DFT results

formula	space group	case	method	remark	result
cubic Ba-Au-Cu compound Ba2AuCu	Fm-3m, no. 225	-	AM05	-	density of states within about 0.2 eV of the Fermi energy 0.917 states/eV per atom; G_Hill 14.44 GPa; modulus of elasticity (Hill average) 37.45 GPa; C11 50.86 GPa; C12 20.61 GPa; C44 14.00 GPa
cubic Rb2PdH6 (rubidium palladium hydride)	Fm-3m, no. 225	-	MS1	-	calculated lowest direct band-gap energy E_dir 4.144 eV
rhombohedral CdPbO3 (cadmium lead oxide)	R-3, no. 148	cell parameters taken from CdSnO3	DFT-r2SCAN	-	lowest zone-centre optic mode frequency (negative when imaginary) 92.72 cm⁻¹
triclinic Ag1 Cd1 K1 S1 Se1	P-1, no. 2	-	DFT-r2SCAN	-	calculated density 4.432 g/cm3; mean distance to the closest neighbouring atom 2.609 Å; a 5.650 Å; length of lattice vector b 6.993 Å; lattice parameter c 7.266 Å; average distance between Se and its 3 nearest neighbours 2.635 Å
monoclinic Sc2LaBiO6 (scandium lanthanum bismuth oxide)	Cc, no. 9	-	DFT-PBEsol	-	volume 13.4 Å³ per atom
rhombohedral Sr4Te3 (strontium telluride)	R-3m, no. 166	under 1 GPa	r2SCAN+rVV10	-	calculated bandgap energy 0.00 eV
trigonal RbMgBiBr6 (rubidium magnesium bismuth bromide)	P312, no. 149	cell parameters taken from CsMgBiBr6	DFT-PBEsol	-	lowest zone-centre optic mode frequency (negative when imaginary) 29.32 cm⁻¹
Ba3Ti2S7	I4/mmm	at 2 GPa	DFT-PBEsol	-	volume 22.7 Å³ per atom
TiAu2	I4/mmm	+2.4% uniaxial strain along [100]	MACE-MPA-0 (machine-learned potential)	-	strain-induced change in total energy 2.257 meV atom⁻¹; uniaxial normal stress (compression negative) 1.486 GPa
trigonal ScInWO6 (scandium indium tungsten oxide)	P-31c, no. 163	-	DFT-PBEsol	-	G_Hill 75.88 GPa; modulus of elasticity (Hill average) 197.4 GPa; C11 315.8 GPa; C12 147.0 GPa; C13 108.2 GPa
PdFeOTe	P4/nmm	at 1.5 GPa	DFT-r2SCAN	doubtful: it relaxed to a cell whose proportions differ from the given one's by over 8%	density of states within about 0.2 eV of the Fermi energy 0.441 states/eV per atom; near-EF spin polarization -28.69 %; largest on-site spin moment 3.806 μB
trigonal NiCuSb2 (nickel copper antimonide)	P-3m1, no. 164	+1% (11-20) biaxial strain	HSEsol	-	density of states within about 0.2 eV of the Fermi energy 0.270 states/eV per atom; ⟨vF⟩ 9.601 10⁵ m/s; strain-induced change in total energy 1.927 meV atom⁻¹; average of the two in-plane principal stresses (tension taken as positive) 1.654 GPa
monoclinic Ge1 P1 Sb1 Zn1	Cc, no. 9	-	DFT-PBEsol	-	transverse wave speed cT in a polycrystalline solid 2.721 km/s; Debye characteristic temperature from elastic data 314.3 K
tetragonal Ca-La-Ti-Ir compound CaLaTi4Ir6	I4/mmm, no. 139	-	LDA (VWN)	-	density of states within about 0.4 eV of the Fermi energy 0.618 states/eV per atom
tetragonal Ag1 I2 K2 O1 Rb1	I4mm, no. 107	-	DFT (LDA)	-	lowest zone-centre optic mode frequency (negative when imaginary) 13.07 cm⁻¹
Tl4SiGe3P4	Cm	-	rMS-RPBEl	-	formation energy per atom 0.19 eV atom⁻¹
trigonal CdZn2O3 (cadmium zinc oxide)	P3m1, no. 156	-	DFT-r2SCAN	-	lowest zone-centre optic mode frequency (negative when imaginary) 28.27 cm⁻¹; mean κ_lat (T = 300 K) 10.31 W/mK; phonon thermal conductivity κph in the plane normal to c at 300 K 13.01 W/mK; average lattice thermal conductivity of the isotopically pure crystal at 300 K 10.83 W/mK
monoclinic Na2Cu2ZrTe4 (sodium copper zirconium telluride)	C2/m, no. 12	-	DFT-r2SCAN	-	calculated density 5.531 g/cm3; mean distance to the closest neighbouring atom 2.780 Å; a 15.30 Å; length of lattice vector b 4.122 Å; lattice parameter c 8.015 Å; β (conventional cell) 113.1 °
V2In	I4/mmm	+3% uniaxial strain along [001]	r2SCAN+rVV10	-	volume 15.9 Å³ per atom
cubic Cd2 O7 Sb2	Fd-3m, no. 227	-	r2SCAN+D3(BJ)-ATM	-	lowest zone-centre optic mode frequency (negative when imaginary) 80.62 cm⁻¹; direction-averaged optical dielectric constant 4.204; static refractive index n(0) averaged over directions 2.050; birefringence Δn (ne − no) 0.000
tetragonal Ba2GaO4 (barium gallium oxide)	I4/mmm, no. 139	-	WC	-	density of states within about 0.2 eV of the Fermi energy 1.256 states/eV per atom
tetragonal Nb-Pd-Zn compound NbPd3Zn2	P4/mmm, no. 123	-	GAM	-	volume 15.5 Å³ per atom
SnGe5Se5Te	P3m1	at 1.5 GPa	B3LYP	doubtful: it relaxed to a cell whose proportions differ from the given one's by over 8%	lowest zone-centre optic mode frequency (negative when imaginary) 24.96 cm⁻¹
Ti4CN3	I4/mmm	-	DFT-PBEsol	doubtful: two programs disagree under PBEsol	formation energy per atom -1.71 eV atom⁻¹
rhombohedral Ti-Mo-Ir-Al compound Ti3Mo3IrAl	R3, no. 146	-	DFT-PBEsol	without LO-TO splitting	highest-frequency Γ mode without LO–TO splitting 340 cm⁻¹
Pb3SnO6	R-3	at 1.5 GPa	DFT-r2SCAN	-	calculated lowest direct band-gap energy E_dir 1.873 eV
rhombohedral Al2 B3 N5	R3m, no. 160	under 10 GPa	DFT-PBEsol	-	volume 7.4 Å³ per atom
monoclinic Ag2 Se3 Si1	P21/c, no. 14	-1.2% [010] uniaxial strain	DFT-r2SCAN	without LO-TO splitting	highest-frequency Γ mode without LO–TO splitting 462 cm⁻¹
Ga2Al4N5P	P3m1	-	DFT-HSE06	-	density of states within about 0.4 eV of the Fermi energy 0.031 states/eV per atom; G_Hill 94.45 GPa; modulus of elasticity (Hill average) 239.6 GPa; C11 304.3 GPa; C12 110.5 GPa; C13 94.89 GPa
tetragonal MgCu2SnTe4 (magnesium copper tin telluride)	P-42m, no. 111	-	DFT (LDA)	-	lowest zone-centre optic mode frequency (negative when imaginary) 41.41 cm⁻¹
tetragonal Hf-Pd compound Hf2Pd	I4/mmm, no. 139	-	DFT-HSE06	-	density of states within about 0.2 eV of the Fermi energy 0.522 states/eV per atom; ⟨vF⟩ 5.668 10⁵ m/s
rhombohedral RbSnSb (rubidium tin antimonide)	R3m, no. 160	-	DFT-PBEsol	doubtful: the gap is so narrow that the bands may be inverted	orientationally averaged effective hole mass (harmonic average) 0.212 m_0